DFT results

- underdense amorphous InGaZnO4 of density 5.53 g/cm³, O atom (bonded to 1 In, 1 Ga and 2 Zn; 2.50 Å from the defect) at interstitial H (charge -1; as H on metal; nearest metals Zn at 1.7 Å, Ga at 1.8 Å, Zn at 2.2 Å, Ga at 2.9 Å and Ga at 3.1 Å): r2SCAN (remark: such values missed their lab check; a learned potential made the glass; usually not the lowest form at this charge) C_Q(¹⁷O) 3.51 MHz, EFG tensor asymmetry 0.60